At the RPBE level, Mo diffusion along the coincidence interface of Ir(111) with O-terminated α-quartz SiO2(0001) (13:4 heterointerface supercell, azimuthal angle 13.9°, misfit strain of -0.4% and -0.4% accommodated in SiO2) (remark: the same calculation in r2SCAN missed its lab check; an idealized interface) shows a Mo_Ir–V_Ir pair migration barrier along [-101] of 2.80 eV and a Mo_Ir–V_Ir pair migration barrier along [1-21] of 2.80 eV.